Simulation summary

gaseous BMe2(NC4H8), name: dimethyl(pyrrolidino)borane | ωB97M-V//ωB97X-D3(BJ) | energy change of the cation on relaxation from the neutral geometry: -0.41 eV
gaseous YCp2(SH), name: bis(cyclopentadienyl)(sulfanyl)yttrium | ωB97M-V//ωB97X-D3(BJ) | energy change of the cation on relaxation from the neutral geometry: -0.59 eV | change in anion energy upon geometry optimization from the neutral structure: -0.11 eV